crystal; symmetry; case; theory; result; experiment
NiYF5; C2/c; -; r2SCAN+U; "shear modulus 39 GPa; Young's modulus 104 GPa"; -
Ba24LiSb6I29; Cm; -; r2SCAN; magnetic moment 0.00 Bohr magnetons per atom; -
full-Heusler Rh2MnHf(211) slab; -; -; r2SCAN; work function 3.83 eV; -
SnAg2BaS4; I222; -; r2SCAN+rVV10; "shear modulus 18 GPa; Young's modulus 46 GPa"; -
Ni16Ge15Te; Pm; -; r2SCAN; "density 8.19 g/cm3; decomposition energy (negative if stable) 31 meV/atom; cohesive energy of the solid 4.45 eV atom⁻¹; D(EF) 0.32 per eV per atom"; -
In3AgSe5; C222_1; -; r2SCAN+rVV10; heat of formation -0.52 eV atom⁻¹; -
AuCoFe2; P4/nmm; -; r2SCAN; heat of formation -0.05 eV atom⁻¹; -
Zr8N7; C2/m; copper dissolved at low concentration; r2SCAN; "E_sol(Cu) 2.02 eV; Cu solution enthalpy at saturation 2.43 eV; relaxation volume of the Cu solute 10.6 Å³; solution enthalpy difference (at saturation minus from the element) 0.41 eV"; -
V7Ti16CuO40; P-1; -; r2SCAN+U; heat of formation -3.00 eV atom⁻¹; -
Pd6Sc2B; R-3m; -; r2SCAN; heat of formation -0.81 eV atom⁻¹; -
hafnon (hafnium silicate); -; -; r2SCAN; "density 6.97 g/cm3; cohesive energy of the solid 7.19 eV atom⁻¹"; density = 7 g/cm³ (hafnon, zircon type)
Ti5HfN5(201) slab; C2/m; -; r2SCAN; surface energy 2.09 J/m^2; -
YAcO3; Pnma; -; HSE06; heat of formation -3.57 eV atom⁻¹; -
CuPt7Y6; R-3; interstitial helium; r2SCAN; change in the cell's net magnetic moment due to a single helium interstitial 0.00 Bohr magnetons; -
lithium dihydrogen arsenate; C2; -; HSE06; theoretical minimum direct energy gap 6.45 eV; -
Ni4TlPb4Bi8; Pm; (001) surface; r2SCAN; hydrogen adsorption energy calculated with the r²SCAN functional 0.66 eV; -